| Crystal | Symmetry | Case | Theory | Remark | Direct MPE electron capture cross section at room temperature (initial charge -1) [cm²] |
|---|---|---|---|---|---|
| monoclinic HfO$_{2}$ | P2$_{1}$/c | aluminum-hydrogen pair (Al$_\text{Hf}$–H$_\text{i}$), net spin 1 μB at charge -1 and 0 μB at charge -2, in a metastable form at charge -2 | DD-r2SCAN + one-dimensional multiphonon theory with HSE06 coupling | one charge is never the lowest (negative U); a lower electronic state was found; depends on the cell's size; such values missed their lab check badly, and real capture can be far faster | 3.9e-17 |